{"formula": "RbCr(C2O4)2·2H2O", "sg": "C2/m", "xc": "r²SCAN+U", "rate of change of the band gap with pressure [meV/GPa]": -37.3, "theoretical slope of Eg versus the natural logarithm of volume [eV]": 0.69, "theoretical hydrostatic deformation potential of the lowest direct gap (dE/d ln V) [eV]": -1.19, "d ln M/d ln V": 0.02, "bulk modulus of elasticity [GPa]": 18.5}
{"formula": "triclinic C16H10Br12", "sg": "P-1", "xc": "r²SCAN+rVV10", "rate of change of the band gap with pressure [meV/GPa]": -58.0, "theoretical slope of Eg versus the natural logarithm of volume [eV]": 0.67, "theoretical hydrostatic deformation potential of the lowest direct gap (dE/d ln V) [eV]": 0.67, "bulk modulus of elasticity [GPa]": 11.5}
{"formula": "orthorhombic cesium 5-azidotetrazolate (CsCN7)", "sg": "P2_12_12_1", "xc": "r2SCAN", "rate of change of the band gap with pressure [meV/GPa]": -97.5, "theoretical slope of Eg versus the natural logarithm of volume [eV]": 1.06, "theoretical hydrostatic deformation potential of the lowest direct gap (dE/d ln V) [eV]": 0.68, "bulk modulus of elasticity [GPa]": 10.8}
{"formula": "V2Si2O7", "sg": "Fd-3m", "xc": "r²SCAN+U", "rate of change of the band gap with pressure [meV/GPa]": 3.5, "theoretical slope of Eg versus the natural logarithm of volume [eV]": -0.99, "theoretical hydrostatic deformation potential of the lowest direct gap (dE/d ln V) [eV]": -0.99, "d ln M/d ln V": 0.22, "bulk modulus of elasticity [GPa]": 282}
{"formula": "trigonal CsScSnCl6", "sg": "P312", "xc": "r²SCAN+rVV10", "rate of change of the band gap with pressure [meV/GPa]": -120, "theoretical slope of Eg versus the natural logarithm of volume [eV]": 1.52, "bulk modulus of elasticity [GPa]": 12.7}
{"formula": "cubic Zr3Pd3Bi4", "sg": "I-43d", "xc": "r2SCAN", "rate of change of the band gap with pressure [meV/GPa]": 0.6, "theoretical slope of Eg versus the natural logarithm of volume [eV]": -0.06, "theoretical hydrostatic deformation potential of the lowest direct gap (dE/d ln V) [eV]": -0.64, "bulk modulus of elasticity [GPa]": 110}
{"formula": "HfPN3", "sg": "C2/c", "xc": "r2SCAN", "rate of change of the band gap with pressure [meV/GPa]": -8.3, "theoretical slope of Eg versus the natural logarithm of volume [eV]": 1.73, "bulk modulus of elasticity [GPa]": 208}
{"formula": "monoclinic Lu15ScO24", "sg": "C2", "xc": "r2SCAN", "rate of change of the band gap with pressure [meV/GPa]": 14.6, "theoretical slope of Eg versus the natural logarithm of volume [eV]": -2.40, "theoretical hydrostatic deformation potential of the lowest direct gap (dE/d ln V) [eV]": -2.40, "bulk modulus of elasticity [GPa]": 165}
{"formula": "monoclinic Mn2(SO4)(OH)2", "sg": "C2/c", "xc": "r²SCAN+U", "rate of change of the band gap with pressure [meV/GPa]": 1.2, "theoretical slope of Eg versus the natural logarithm of volume [eV]": -0.10, "theoretical hydrostatic deformation potential of the lowest direct gap (dE/d ln V) [eV]": -0.29, "d ln M/d ln V": 0.07, "bulk modulus of elasticity [GPa]": 78.9}
{"formula": "orthorhombic strontium metavanadate (SrV2O6)", "sg": "C222", "xc": "r2SCAN", "rate of change of the band gap with pressure [meV/GPa]": -21.1, "theoretical slope of Eg versus the natural logarithm of volume [eV]": 1.26, "theoretical hydrostatic deformation potential of the lowest direct gap (dE/d ln V) [eV]": 1.16, "bulk modulus of elasticity [GPa]": 59.5}
{"formula": "Ag3Sc3TiSe8", "sg": "R-3m", "xc": "r2SCAN", "rate of change of the band gap with pressure [meV/GPa]": -40.7, "theoretical slope of Eg versus the natural logarithm of volume [eV]": 2.38, "theoretical hydrostatic deformation potential of the lowest direct gap (dE/d ln V) [eV]": 2.36, "bulk modulus of elasticity [GPa]": 58.5}
{"formula": "Rh2O3", "sg": "R-3c", "xc": "r2SCAN", "rate of change of the band gap with pressure [meV/GPa]": 6.3, "theoretical slope of Eg versus the natural logarithm of volume [eV]": -1.59, "theoretical hydrostatic deformation potential of the lowest direct gap (dE/d ln V) [eV]": -1.60, "bulk modulus of elasticity [GPa]": 250}